Computed values

thermal Ni₂Al₃ ALD with the precursor Ni(CH₂CHCH₂)₂ pulsed before the co-reactant AlH₃(N(CH₃)₃) on aluminum-terminated Ni₂Al₃(101̄1), doses: 10 Pa for 2 s then 100 Pa for 10 s, with 5 s purges by a mean-field microkinetic model on rev-vdW-DF2 (worse than guessing on published processes) (remark: this model missed its lab check; growth from the precursor alone may be false; the precursor already loosens a ligand as it lands; the model has no sink for the precursor's carbon, so any that stays limits growth; by-products leave only because the model's crowding weakens their binding; the cycles deposit an excess of the co-reactant's metal, off the film's composition, with solid AlN favoured; the co-reactant alone keeps depositing its own metal; not yet steady) → net Al deposition per ALD cycle at 400 °C 1.1e+07 atoms/nm², net Ni deposition per ALD cycle at 400 °C 3.3 atoms/nm²